DFT results

| formula | space group | case | functional | strain-induced change in total energy [meV/atom] | avg. in-plane stress (+ = tension) [GPa] |
|---|---|---|---|---|---|
| MgHgZnSe3 | P3m1 | (11-20) in-plane biaxial strain of -2% | PET-MAD-S 1.6 (machine-learned potential) | 5.227 | -1.620 |